compound  system  method  remark  s-projected atomic spin population (PAW sphere) [electrons]  α minus β p-electron population in the atom's PAW sphere [electrons]  d contribution to the atomic spin moment inside the PAW sphere [electrons]
amorphous Ga-Zn oxide (Ga:Zn = 5:1)  Ga atom (neighbours O at 1.88, 1.93, 2.04 and 2.19 Å; H at 1.71 Å; nearest metal Ga at 2.67 Å; 1.71 Å from the defect) at an O vacancy holding one H (charge 0; as H on metal; the missing O was bonded to 2 Ga and 1 Zn; nearest metals Ga at 1.8 Å, Zn at 2.0 Å, Ga at 2.2 Å, Ga at 2.6 Å and Ga at 2.8 Å)  HSE06 on r2SCAN geometries  a learned potential made the glass; it may ionize in a larger cell; this form is never the stable one in HSE06  0.022  0.024  0.014